At the MACE-MPA-0 (machine-learned potential) level, FeRh5 (space group P4/mmm, no. 123) (external pressure of 5 GPa) (remark: not the ground state) shows an atomic volume of 14 A^3/atom.

According to SevenNet-l3i5 (machine-learned potential), BaPd2Zn (space group Pmmn, no. 59) (remark: without LO-TO splitting) has a highest phonon wavenumber at q = 0 (without LO–TO splitting) of 225 1/cm.

According to LAK, FeAlSn (space group I4mm) (+0.75% biaxial strain in the (001) plane) has a magnetic moment of 0.7 μB per atom.

According to r2SCAN meta-GGA, Ba4O3 (space group R-3m, no. 166) (external pressure of 1 GPa) has a lattice constant a of 3.919 Å, a lattice constant c of 40.40 Å, a calculated density of 5.538 g/cm^3, an average nearest-neighbour interatomic distance of 2.672 Å, a shortest center-to-vertex distance in the Ba coordination polyhedron of 2.623 Å and a longest center-to-vertex distance in the Ba coordination polyhedron of 2.866 Å.

According to r2SCAN meta-GGA, gallium(III) phosphate (space group P6_222, no. 180) has a ΔE_f of -2.3 eV per atom. Experiment gives GaPO4 (trigonal, P3121) a formation enthalpy of -1413 kJ/mol.

At the HSE06 hybrid DFT level, Co4EuP3 (space group P4/mmm, no. 123) shows an average DOS within approximately ±0.2 eV of the Fermi level of 0.284 states/eV per atom, a spin polarization around the Fermi energy of 13.85 % and a maximum site-projected spin moment of 6.898 μB.

According to HSE06 hybrid DFT, Ge3O8Zr (space group P-42m, no. 111) (remark: doubtful: it includes the strain energy of another functional's geometry) has a ΔE_f of -2.0 eV per atom.

According to DFT (PBEsol), Ge5SSe2Te2 (space group R-3m) (at 4 GPa) has an atomic volume of 21 A^3/atom.